DFT results

Cu₂LaO₄ (111) surface (space group C2/c), outermost layer O, subsurface LaO, from the bulk band edges | DFT-HSE06 | electron affinity χ: 3.94 eV
strontium yttrium tantalate (110) surface (space group I4/m), outermost layer O, subsurface YTaO₂, from the bulk band edges | DFT-r2SCAN | electron affinity χ: 1.43 eV
LiMo₃O₁₆P₃ (001) surface (space group P1̄), outermost layer O, subsurface O, from the bulk band edges | r²SCAN+U | electron affinity χ: 6.76 eV
GaInO₃ (011̄2) surface (space group R3̄), outermost layer O, subsurface O and In, from the bulk band edges | DFT-r2SCAN | electron affinity χ: 4.35 eV
Ti₂SrO₅ (201̄) surface (space group C2), outermost layer a half-occupied layer of Sr, subsurface O, from the bulk band edges | DFT-r2SCAN | electron affinity χ: 2.70 eV
ordered GeSe₁.₅S₀.₅ (201̄) surface (space group Cm), outermost layer Se, subsurface S, from the bulk band edges | DFT-HSE06 | electron affinity χ: 4.40 eV
WO3 (space group P21/c), (102) surface, ending in O over O and W, from the bulk band edges | DFT-HSE06 | electron affinity χ: 6.72 eV
Ba2PtO3 (space group Immm), (110) surface, ending in Ba2PtO2 over O, from the bulk band edges | DFT-r2SCAN | electron affinity χ: 2.79 eV
MgCdSn2P4 (space group I-4), (001) surface, ending in half a plane of P over CdSn, from the bulk band edges | r²SCAN+rVV10 | electron affinity χ: 4.24 eV
SrCu2S2 (space group Pnma), (100) surface, ending in Cu over Cu and S, from the bulk band edges | DFT-HSE06 | electron affinity χ: 3.33 eV
CoBa₂F₆ (102) surface (space group I4/mmm), outermost layer a half-occupied layer of F, subsurface Ba, from the bulk band edges | r²SCAN+U | electron affinity χ: 2.33 eV
C₁₀H₈CdCl₂N₂ (010) surface (space group Pban), outermost layer 2 H, subsurface 2 H and Cl, from the bulk band edges | r²SCAN+rVV10 | electron affinity χ: 3.42 eV